DFT results

Crystal, Symmetry, System, Functional, Volume [Å³ per atom]
Sc₂LaNi, P4mm, -, TM, 22.9
Ba2Al3GaTe8, P-42m, -, HISS, 35.4
CaB₂C₂, I4/mcm, -, SG4, 10.3
TaVPt₆, Cmmm, ε_biax = +2.4% in the (001) plane, r²SCAN, 15.7
TaRuCo, P6₃/mmc, -, MACE-MPA-0 (machine-learned potential), 14.1
Rh3Zn, Pm-3m, -, MACE-MPA-0 (machine-learned potential), 14.2
Sr₂AuAs, Fm3̄m, -, HSE, 27.9
WC-type hafnium monosulfide, P6̄m2, -, r²SCAN, 17.1